{"compound": "SiO2 on Si(110)", "system": "Si atom (bonded to 4 Si at 2.35 to 2.36 Å; 2.5 Å from the defect's centre; 8.4 Å into the Si from the interface) at interstitial H (charge -1; 8.2 Å into the Si from the interface) in a stack", "method": "HSE06", "remark": "one small model of the interface", "ground-state Si partial charge from intrinsic atomic orbitals [e]": 0.02}